CaCdO2 (space group P4/mmm) (3 + 3 superlattice) was studied in DFT-r2SCAN, where its density equals 5.724 g/cm³, its mean distance to the nearest neighbour equals 2.342 Å, its lattice constant a equals 3.367 Å, its lattice constant c equals 14.16 Å, its mean distance from Cd to its 6 nearest neighbours equals 2.367 Å and its mean distance from Ca to its 6 nearest neighbours equals 2.382 Å.
ZrMnZn3Hg (space group R3m, #160) was studied in DFT-PBEsol, where its density equals 9.526 g/cm³, its mean distance to the nearest neighbour equals 2.656 Å, its lattice constant a equals 5.018 Å, its lattice constant c equals 13.02 Å and its mean distance from Hg to its 6 nearest neighbours equals 2.609 Å.